r2SCAN+rVV10 with HSE06 band edges gives ZrSe2 on Mo0.5W0.5Se2 an electron barrier from Mo0.5W0.5Se2 into ZrSe2 of -1.18 eV.